Simulation summary

LuAlCl6 (No. 5) was studied in r2SCAN+D3(BJ) (remark: doubtful), where its hole eff. mass (directional harmonic avg.) equals 1.768 mₑ.